Formula & Symmetry & Method & Distance between the nearest palladium and germanium atoms [Å] & Distance between the nearest calcium and germanium atoms [Å] \\
\hline
orthorhombic CaPd2Ge & Cmcm, orthorhombic & DFT-r2SCAN & 2.53 & 2.93 \\